DFT results

La-doped tetragonal (P42/nmc) Hf0.5Zr0.5O2 with La on 12.5% of cation sites and compensating vacancies on 3.12% of O sites, film constrained in plane to the (111) net of the polar phase, biaxially strained by +2%, own lowest-energy orientation, alloy modeled by one Hf14Zr14La4O62 SQS / r2SCAN+rVV10 (remark: the tetragonal cell is distorted, and is tetragonal only on average) / half the trace of the in-plane stress tensor (tensile positive): 3.8 GPa